orthorhombic Ga2STe2 (Imm2, no. 44), +0.75% biaxial strain in the (100) plane by DFT (LDA) -> orientationally averaged effective hole mass (harmonic average) 0.386 mₑ
rhombohedral Mg5Hg2Se7 (R3m, no. 160) by DFT (r2SCAN) -> orientationally averaged effective hole mass (harmonic average) 0.314 mₑ
monoclinic Zn4SbP3Br4 (Cm, no. 8) by r²SCAN+D3(BJ) -> electron band mass 0.29 mₑ
La3Te4 (R-3m) by optPBE-vdW -> calculated bandgap 0.00 eV